First-principles data

| crystal | symmetry | functional | remark | volume per atom [Å³/atom] |
|---|---|---|---|---|
| GaAlTi2O6 | R3, No. 146 | SevenNet-0 (machine-learned potential) | - | 10.2 |
| AlIn2Y2N5 | Imm2, No. 44 | GGA-PBE | - | 12.9 |
| RbKSr6 | P-6m2 | r2SCAN meta-GGA | - | 61.9 |
| Ge3SSeTe | P3m1 | SevenNet-l3i5 (machine-learned potential) | doubtful: it relaxed to a cell whose proportions differ from the given one's by over 8% | 24.6 |